ordered GaTe₀.₅Se₀.₅ (#164), sheet, 1 ML / PBE0@PBE (remark: doubtful) / ionization potential 5.82 eV